First-principles data

At the GGA-PBE level, a film with its surfaces parallel to the (110) planes of iron rhodium (about 10 Å thick) shows a net magnetic moment μ of 2.1 μB/atom.
At the GGA-PBE level, the (100) surface of MgMn2Ir (Ama2) (4.5 Å film) (remark: not the ground state) shows a net magnetic moment μ of 2.2 μB/atom.
According to r2SCAN+rVV10, the (001) surface of MnLaSi2 (Cmcm) (8.0 Å film) has a net magnetic moment μ of 0.7 μB/atom.
According to PBE+D2, a free-standing 2D crystal of PbO-type iron monotelluride (2 layers) has a net magnetic moment μ of 1.1 μB/atom.
According to vdW-DF-cx, the (11-20) surface of AgCrS2 (R3m) (3.5 Å film) has a net magnetic moment μ of 0.8 μB/atom.
At the GGA-PBE level, Pt3Fe3SbAs2 (P-62m) shows a net magnetic moment μ of 0.9 μB/atom.
According to GGA-PBEsol, the (100) surface of CuCoO4 (Cmmm) (12.1 Å film) has a net magnetic moment μ of 0.2 μB/atom.
According to r²SCAN, the (001) surface of epsilon-iron monosilicide (P2_13) (6.6 Å film) has a net magnetic moment μ of 0.9 μB/atom.
At the GGA-PBEsol level, the (0001) surface of vanadium digermanide (P6_222) (10.9 Å film) shows a net magnetic moment μ of 0.2 μB/atom.
At the GGA-PBE level, the (0001) surface of hcp Co (P63/mmc) (6.0 Å film) shows a net magnetic moment μ of 1.7 μB/atom.
At the GGA-PBE level, the (0001) surface of hcp Ni (P63/mmc) (10.0 Å film) shows a net magnetic moment μ of 0.6 μB/atom.
At the RPBE level, the (0001) surface of corundum vanadium trioxide (R-3c) (4.7 Å film) shows a net magnetic moment μ of 0.8 μB/atom.
At the GGA-PBEsol level, a film with its surfaces parallel to the (110) planes of aluminum (about 7 Å thick, with Fe for the outermost Al) shows a net magnetic moment μ of 0.4 μB/atom.
According to r²SCAN, the (100) surface of Ni2FeMn (I-4m2) (7.1 Å film) has a net magnetic moment μ of 2.1 μB/atom.
According to GGA-PBEsol, the (001) surface of Cu3Co2 (Immm) (18.9 Å film) has a net magnetic moment μ of 0.6 μB/atom.
At the GGA-PBEsol level, ZrTiCrN3 (Imm2) shows a net magnetic moment μ of 0.4 μB/atom.
According to GGA-PBE, the (11-20) surface of NiFe (P-6m2) (8.8 Å film) has a net magnetic moment μ of 1.7 μB/atom.
At the GGA-PBEsol level, the (10-10) surface of CoAg (P63/mmc) (4.6 Å film) shows a net magnetic moment μ of 0.9 μB/atom.
According to HSEsol, YCeNa2Se4 (C2/m) has a net magnetic moment μ of 0.1 μB/atom.
According to WC, NbTiZr4Hf2O16 (Imm2) has a net magnetic moment μ of 0.0 μB/atom.
According to GGA-PBEsol, rock-salt gadolinium antimonide has a net magnetic moment μ of 3.5 μB/atom.
According to GGA-PBE, Cu2CeGe2 (I4/mmm) has a net magnetic moment μ of 0.1 μB/atom.
According to r²SCAN, K2MgCrF6 (I4/mmm) has a net magnetic moment μ of 0.4 μB/atom.
At the r²SCAN level, the (110) surface of CuNi (C2/m) (9.5 Å film) shows a net magnetic moment μ of 0.3 μB/atom.
According to GGA-PBE, a free-standing 2D crystal of SnVS3Se (P2_1/m) (1 layer) has a net magnetic moment μ of 0.1 μB/atom.
At the HSE level, the (100) surface of rutile VO2 (P42/mnm) (11.3 Å film) shows a net magnetic moment μ of 0.3 μB/atom.
According to r²SCAN, the (11-20) surface of FeCo (P-6m2) (7.5 Å film) has a net magnetic moment μ of 2.4 μB/atom.
At the GGA-PBEsol level, the (100) surface of Ni2Co (C2/m) (18.0 Å film) shows a net magnetic moment μ of 1.0 μB/atom.
At the GGA-PBEsol level, CoTiGe (P-62m) shows a net magnetic moment μ of 0.0 μB/atom.
According to r²SCAN, a (010) film of IrPt (about 8 Å thick, with Ni for the outermost Ir) has a net magnetic moment μ of 0.3 μB/atom.
At the r2SCAN+rVV10 level, a free-standing 2D crystal of rhombohedral chromium trichloride (2 layers) shows a net magnetic moment μ of 0.8 μB/atom.
In the lab, Fe (Im-3m) shows a saturation moment per atom of 2.22 μB (from saturation magnetisation). At the GGA-PBEsol level, alpha-iron shows a net magnetic moment μ of 2.2 μB/atom.